Simulation summary

r2SCAN run on Ga₂O₃ with an amorphous structure, O atom (bonded to 3 Ga; 3.06 Å from the defect) at an O vacancy (charge +2; the missing O was bonded to 3 Ga; nearest metals Ga at 1.9 Å, Ga at 2.0 Å, Ga at 2.1 Å, Ga at 2.7 Å and Ga at 2.9 Å) (remark: such values missed their lab check; a learned potential made the glass) finished: oxygen-17 quadrupolar coupling C_Q = 5.46 MHz, ηQ = 0.03
r2SCAN run on amorphous indium gallium zinc oxide with an atomic ratio of In:Ga:Zn = 1:1:4, O atom (bonded to 1 In and 3 Zn; 3.97 Å from the defect) at an O vacancy holding one H (charge -1; as H on metal; the missing O was bonded to 1 In and 3 Zn; nearest metals Zn at 1.6 Å, Zn at 1.8 Å, In at 2.0 Å, Zn at 2.1 Å and Zn at 3.5 Å) (remark: not checked against measurements; a learned potential made the glass; it may ionize in a larger cell; metals trap two of the electrons, and in HSE06 such forms are almost never as stable as charge +1; without the cell's charged background, about 0.2 eV higher per unit of positive charge; with the core hole its sign may differ) finished: initial-state contribution to the O 1s binding energy shift from the average over O atoms in the defect-free film = 0.01 eV, initial-state contribution to the O 1s binding energy shift, referenced to the same atom with no defect present = -0.05 eV